DFT results

crystal  space group  system  theory  remark  result
Fe3SnS2  P63/mmc  -  rVV10  -  D(E) averaged from about 0.4 eV below to about 0.4 eV above EF 0.843 states/eV per atom; spin polarization P close to the Fermi level -48.77 %; maximum atom-resolved spin moment 2.811 Bohr magnetons; magnetocrystalline anisotropy energy (MAE, easy axis positive) -0.082 meV/atom; uniaxial magnetocrystalline anisotropy constant Ku (positive for easy axis) -0.735 MJ/m³; μ_orb of the most magnetic element 0.069 Bohr magnetons
MoSn₃S₆Se₂  No. 12  -  DFT (r2SCAN)  -  D(E) averaged from about 0.4 eV below to about 0.4 eV above EF 0.466 states/eV per atom
Mn₃Cr₅Fe₃Si₅  No. 160  +3% biaxial strain in the (0001) plane  r2SCAN+rVV10  doubtful: the cells may be in different spin or electronic states, so their differences needn't come from the stated change  D(E) averaged from about 0.4 eV below to about 0.4 eV above EF 0.589 states/eV per atom
WMo₄Si₃  No. 140  -  DFT (PBEsol)  -  D(E) averaged from about 0.4 eV below to about 0.4 eV above EF 0.660 states/eV per atom
SnZn₅Se₃TeS₂  No. 8  -  DFT (PBEsol)  -  D(E) averaged from about 0.4 eV below to about 0.4 eV above EF 0.167 states/eV per atom
LuNi₂Ge₂  No. 139  -  rVV10  -  D(E) averaged from about 0.4 eV below to about 0.4 eV above EF 0.695 states/eV per atom
Zr₄NiPt₃Ge₄  No. 6  -  AM05  doubtful: the average over energy may be far from the value at the Fermi level itself, and can even change the other way  D(E) averaged from about 0.4 eV below to about 0.4 eV above EF 0.342 states/eV per atom
Cu2NCl  P-6m2  -  DFT-LDA  -  D(E) averaged from about 0.4 eV below to about 0.4 eV above EF 0.872 states/eV per atom; maximum atom-resolved spin moment 0.000 Bohr magnetons